DFT results

r²SCAN+rVV10 predicts that C14H10F3NO in P-1 has a cell volume per atom of 9.2 Å³ per atom.
r²SCAN+U predicts that CsFeTi2O6 in C2/c has a hole mass along the b-axis of 9.7 mₑ, a mh* (6° from a) of 13 mₑ and a hole effective mass at 6° from the normal to the ab plane of 31 mₑ.
DFT (r2SCAN) gives Ba3Rh3In2 in Pnma a Ba 5p orbital occupancy per atom of 5.9, an occupied Ba 5p band center relative to the Fermi level of -13.73 eV, a Rh 4d orbital occupancy per atom of 8.8, an occupied Rh 4d band center relative to the Fermi level of -1.67 eV, an In 5s orbital occupancy per atom of 1.4 and an occupied In 5s band center relative to the Fermi level of -5.65 eV.
DFT (r2SCAN) predicts that Mg3Au12Ga in P4/mmm has an intraband plasma frequency of 6.85 eV, a r.m.s. Fermi speed of 9.98 ×10⁵ m/s, a figure of merit ρ0λ of 10.9 ×10⁻¹⁶ Ω m², a lowest plasma frequency ωp of 6.40 eV, a ħω_p (max) of 7.06 eV and a ρλ along the most favorable axis of 10.3 ×10⁻¹⁶ Ω m².
DFT (r2SCAN) predicts that CaSc6Se8 in Fm-3m has an intraband plasma frequency of 3.97 eV, a r.m.s. Fermi speed of 6.03 ×10⁵ m/s and a figure of merit ρ0λ of 19.8 ×10⁻¹⁶ Ω m².
r²SCAN+rVV10 predicts that Sr4InS5 in I4 has a Sr 4d projected DOS at the Fermi level (states/eV per Sr atom) of 0.037, an In 5s projected DOS at the Fermi level (states/eV per In atom) of 0.65, an In 5p projected DOS at the Fermi level (states/eV per In atom) of 0.076 and a S 3p projected DOS at the Fermi level (states/eV per S atom) of 0.098.
DFT (r2SCAN) predicts that ZrGeAs in Pnma has a reflectance dip wavelength of 670 nm and a reflectance at the dip of 44 %.
r²SCAN shifted to the HSE06 gap gives ErYCu2O2S2 in P4mm a no(589 nm) of 2.65 and a refractive index n in the crystallographic c direction at λ = 589 nm of 2.52.
r²SCAN+rVV10 gives Cd2SnAs4 in Pnma a mean Cd Bader volume of 22.1 Å3, a mean Sn Bader volume of 24.7 Å3 and a mean As Bader volume of 27.9 Å3.
r²SCAN+rVV10 predicts that Ge(N2H6)F6·H2O in Pnma has a formation energy per atom of -1.48 eV/atom.
r²SCAN+rVV10 shifted to the HSE06 gap gives C16H20CuN14 in P-1 a long-wavelength limit of the optical refractive index n∞ of 1.75, a high-frequency dielectric constant ε∞ of 3.07, a real refractive index (589 nm) of 1.78, a long-wavelength refractive-index anisotropy of 0.427, a birefringence value (Δn) at λ = 589 nm of 0.469 and an Abbe no. of 32.
r²SCAN+rVV10 shifted to the HSE06 gap gives CsYbCl3 in Pm-3m a direct-transition absorption onset at α = 10 × 10⁴ cm⁻¹ of 3.56 eV, an α at 589 nm (direct transitions only) of 0.00 per μm and a maximum theoretical PV efficiency for a 0.5-micrometer-thick absorber (direct absorption only) of 2.3 %.
DFT (r2SCAN) predicts that Mo2P3 in C2/m has a Re(ε) at 633 nm of 9.0 and an Im(ε) at 633 nm of 16.
DFT (r2SCAN) predicts that La2Pd4AlSn in P-3m1 has an electric field gradient (EFG) Vzz at lanthanum nuclei of -7.55 ×10²¹ V/m², an EFG asymmetry parameter η at the La site of 0.00, a magnitude of the La quadrupole coupling constant of 37.6 MHz, a highest pure quadrupole resonance frequency of lanthanum of 8.06 MHz, an electric field gradient (EFG) Vzz at aluminum nuclei of 3.65 ×10²¹ V/m² and an EFG asymmetry parameter η at the Al site of 0.00.
DFT (r2SCAN) gives Na2Zn2O3 in P4_32_12 a formation energy per atom of -1.58 eV/atom.
r²SCAN+rVV10 predicts that Ba3As2 in R-3c has an electron effective mass in the ab plane of 0.33 mₑ and an electron effective mass along c of 0.21 mₑ.
DFT (r2SCAN) predicts that Rb2AgHgF6 in Fm-3m has a mean Rb Bader volume of 26.1 Å3, a mean Ag Bader volume of 14.7 Å3, a mean Hg Bader volume of 16.9 Å3 and a mean F Bader volume of 15.3 Å3.
DFT (r2SCAN) gives KNpO2(CO3) in P6_3/mmc a cell volume per atom of 14.2 Å³ per atom.
r²SCAN+U predicts that V4O7F5 in P1 has an elastic modulus c11 of 60.0 GPa, an elastic modulus c12 of 3.5 GPa, an elastic modulus c13 of -21.9 GPa, an elastic modulus c22 of 147 GPa, an elastic modulus c23 of 36.0 GPa and an elastic modulus c33 of 62.4 GPa.
DFT (r2SCAN) gives Ba2Au6GaSi in Fm-3m an intraband plasma frequency of 4.50 eV, a r.m.s. Fermi speed of 8.76 ×10⁵ m/s and a figure of merit ρ0λ of 22.7 ×10⁻¹⁶ Ω m².
r²SCAN+rVV10 predicts that Pt3CrTe8 in C2/m has a formation energy per atom of -0.41 eV/atom.
r²SCAN shifted to the HSE06 gap gives Li2SrPaF8 in I-4 a direct-transition absorption onset at α = 1 × 10⁴ cm⁻¹ of 4.02 eV, a calculated blueshift of the absorption onset from the bandgap of 0.65 eV, a direct-transition absorption onset at α = 10 × 10⁴ cm⁻¹ of 6.05 eV, an α at 589 nm (direct transitions only) of 0.00 per μm and a maximum theoretical PV efficiency for a 0.5-micrometer-thick absorber (direct absorption only) of 0.2 %.
DFT (r2SCAN) predicts that La2HfPt3Ge4 in P-4m2 has an Im ε_inter at ħω = 3 eV of 12 and an Im ε_inter at ħω = 5 eV of 8.8.
DFT (r2SCAN) predicts that LaSc2Ge4 in Immm has a Ge 4s orbital occupancy per atom of 1.4, an occupied Ge 4s band center relative to the Fermi level of -8.71 eV, a Ge 4p orbital occupancy per atom of 2.9 and an occupied Ge 4p band center relative to the Fermi level of -2.92 eV.